With B1WC, we obtain for Ca3PIBr2 in P4/mmm, tetragonal (cell parameters taken from Ca3AsIBr2) a theoretical direct band gap of 2.320 eV.